When the gas-phase reaction GeH3(OEt) → GeH2 + EtOH is calculated with transition-state theory on CCSD(T)//PBE0-D3(BJ) (remark: not checked against measurements), the lg(k∞/s⁻¹) at T = 200 °C is -12.4, the lg(k∞/s⁻¹) at T = 300 °C is -7.9 and the lg(k∞/s⁻¹) at T = 400 °C is -4.6.
When the point defect Mn_Si in diamond cubic silicon (space group Fd-3m, #227) (charge -1, spin 2, about Cs symmetry, nucleus: Si with 3 Si at 2.33 Å and 1 Mn at 2.43 Å, 2.43 Å from the atom with the most spin) is calculated with PBEsol on HSE06 geometries (remark: may be spin-contaminated), the Voronoi spin population of the atom is 0.055 electrons.
We ran LC-ωPBE-D3(BJ)/SMD//B3LYP-D4 on the reaction of H3O⁺(aq) with the GeO2 model cluster Ge(OH)2F-OGe(OH)3 that hydrolyzes the Ge–O bond (plus 3 explicit H2O, etchant conc. 1 M, proceeding associatively) (remark: this method missed its lab check; probably too high, as the hydronium must stay beside the bond) and found that its free energy of activation ΔG_act (25 °C, max. rise from reactants or any prior minimum) is 53.7 kJ mol⁻¹ and its lg(k/s⁻¹) per bond from Eyring theory at 25 °C and c(etchant) = 1 mol/L is 3.4.
When the reaction Si(OH)3-SiH3 + H2O (Si-Si cleavage, aqueous, Si cluster model) (1 further explicit water, in pure water, associative path) is calculated with LC-ωPBE-D3(BJ)/SMD//B3LYP-D4 (remark: this method missed its lab check), the reactant-complex free energy at 25 °C, referenced to the free reactants is 14.4 kJ mol⁻¹, the Gibbs free energy of the first intermediate (adduct) relative to the separated reactants at 25 °C is 70.7 kJ mol⁻¹, the ΔG‡ measured from the separated reactants at 25 °C (TS2: Si–Si scission and H transfer) is 129.5 kJ mol⁻¹, the free energy of intermediate 2, with the bond cleaved and a new group on the centre, relative to the isolated reactants at 25 °C is 117.4 kJ mol⁻¹, the ΔG(TS3, 2 H transfers) vs. separated reactants at 25 °C is 119.9 kJ mol⁻¹ and the ΔG of the product complex vs. separated reactants (25 °C) is -86.4 kJ mol⁻¹.
When an added Al atom in a-SiCN:H (H content 39 at.%) (total charge +1, sample mean over the set of cells) is calculated with PBEsol on r²SCAN geometries (remark: not checked against measurements; the glass is a bond-switching model; a lower path may be missing), the diffusion barrier for 10 Å of travel starting at the global-minimum site is 3.09 eV.
When the reaction Al(CH3CH(CH2)CH3)2(iPr-amd)* → Al(CH3CH(CH2)CH3)(iPr-amd)* + CH3CH(CH2)CH3* on Al/Ni-terminated NiAl(110) (iPr-amd: N,N'-diisopropylacetamidinate) is calculated with rev-vdW-DF2 (remark: this method missed its lab check), the activation energy from the adsorbed reactant is 0.97 eV and the ETS − E(gas-phase reactant) is -0.14 eV.
When gaseous GeMe3F (name: fluorotrimethylgermane) is calculated with ωB97M-V//ωB97X-D3(BJ), the cation relaxation energy (E_relaxed − E_neutral geometry) is -0.95 eV.
When MoCl5 adsorbed on a full inhibitor layer of 3-hexyne (bound by hexyne → C6H9* + ½ H2; 2.8 per nm²), less one molecule per cell, on pristine (100) surface of TiN (surface cell area 1.78 nm²) is calculated with optB88-vdW//r²SCAN+rVV10 (remark: not checked against measurements; its electronic state is in doubt), the molecular ΔE_ads (negative for binding) is -4.77 eV.